Calculated properties

Calculations on double perovskite BYNO with r2SCAN yield a density of 6.06 g/cm³, an energy above competing phases of -68 meV/atom and a cohesive energy of 6.56 eV/atom. In experiments on it, the density is 6.11 g/cm³.
With PBEsol+DMFT at 600 K with a fixed double counting, we obtain for W$_{2}$CoB$_{2}$ (Immm, No. 71) a magnetic ions' share of the states at the poorer edge of the gap by DMFT, taken as 0 if there is no gap or a wide band sets it of 0.00 %.